Computed values

Q: What does PBE give for trigonal TiFeS2(10-10) surface [P-3m1, no. 164] (slab thickness = 8.7 Å)?
A: The density of states within about 0.2 eV of the Fermi level is 0.833 states/eV per atom, the spin polarisation near the Fermi level is -61.27 % and the largest spin moment on one atom is 2.563 μB.

Task: estimate the PET-OMAD-S (machine-learned potential) result for trigonal Zn3S2Se [P3m1, no. 156].
Answer: volume 20 Å³/atom

Task: estimate the MACE-MPA-0 (machine-learned potential) result for Ga2SbP [P-4m2].
Answer: energy of mixing from GaP and GaSb in the F-43m structure 51.20 meV/atom

Task: estimate the PET-OMat-S+D3(BJ) (machine-learned potential) result for a freestanding sheet of tetradymite-type Sb2SeTe2 (layer count 1).
Answer: cleavage energy 0.4 J/m2

Task: estimate the PET-OMat-S (machine-learned potential) result for Ce substituting for Si (site 2 of 2) in α-Si3N4 [P31c] (1 in 12).
Answer: substitution energy 2.3 eV

Q: What does PW91 give for the (100) surface of Li2BaSi [Pmmn] (9.3 Å film)?
A: The ionization energy is 2.4 eV.

Q: What does vdW-DF-cx give for orthorhombic HfZr2CN2(001) surface [Immm, no. 71] (slab thickness = 19.6 Å)?
A: The density of states within about 0.2 eV of the Fermi level is 0.284 states/eV per atom.

Task: estimate the vdW-DF-C09 result for the (111) surface of L12 Ni3Fe [Pm-3m] (4.0 Å film).
Answer: net moment 1.2 μB/atom

Q: What does PBEsol give for Al substituting for Ru in FeSi-type RuSi [P213] (12.5% Al)?
A: The lattice constant a is 4.696 Å, the mean distance from the doped site to its 13 nearest neighbours is 2.678 Å and the change in volume per atom is 0.363 %.

Q: What does PBEsol give for α-molybdenum disilicide [I4/mmm, no. 139]?
A: The lattice constant a is 3.194 Å, the lattice constant c is 7.829 Å, the density is 6.325 g/cm³, the mean distance to the nearest neighbour is 2.590 Å and the shortest distance between two atoms is 2.584 Å.
In experiments on it, a = 3.2, c = 7.85 Å (tetragonal) and the density is 6.2 g/cm³ (pore-free).

Task: estimate the MACE-MPA-0 (machine-learned potential) result for orthorhombic Pt3Zn3Sn2 [Pmm2, no. 25].
Answer: energy of formation -0.3 eV/atom

Q: What does PBEsol give for BiTaTe4 [Pmn21]?
A: The energy of formation is -0.2 eV/atom.

Task: estimate the r2SCAN result for a neutral C vacancy in Ge3Si2C [P3m1] (24-atom cell).
Answer: mean outward shift of the defect site's first shell of neighbours -0.228 Å and largest shift of a host atom 1.547 Å

Task: estimate the PBEsol result for monoclinic AlBN2(010) surface [Cm, no. 8] (slab thickness = 5.3 Å).
Answer: mean distance to the nearest neighbour 1.528 Å, distance between the film's outermost nuclei 5.757 Å and shortest distance between two atoms 1.344 Å

Q: What does PBEsol give for the (11-20) surface of CdZnO2 [P3m1] (5.1 Å film)?
A: The mean distance to the nearest neighbour is 1.955 Å, the distance between the film's outermost nuclei is 3.622 Å and the shortest distance between two atoms is 1.858 Å.

Q: What does LDA give for cinnabar-type mercuric selenide(10-10) surface (slab thickness = 13.5 Å)?
A: The calculated smallest direct gap is 1.060 eV.
When bulk HgSe (F-43m) is measured, the band gap is 0.0 eV (zero-gap material).